formula  symmetry  case  method  remark  result
the reaction HCOOH* → HCOO* + H* on Ir(111) precovered with 7.8 Cl per nm²  -  1.03 nm² cell  harmonic transition-state theory on RPBE//rev-vdW-DF2  the search may have missed a lower arrangement of the layer  log10 of the forward rate constant in s⁻¹ at 200 °C -8.0; log10 of the forward rate constant in s⁻¹ at 300 °C -4.7; log10 of the forward rate constant in s⁻¹ at 400 °C -2.5; log10 of the reverse reaction rate per site in s⁻¹ at unit coverages and 300 °C 7.0; log10 of the reactive uptake coefficient at 300 °C, excluding site blocking by the layer -21.0
hexagonal La2O3  P-3m1  C substitutional on O, overall spin moment 2 μB when the defect charge is +2, 1 μB when it is +1  r²SCAN  one charge is never the lowest (negative U); such values missed their lab check  PL band width W(0 K) for electron capture by the +2 state 0.44 eV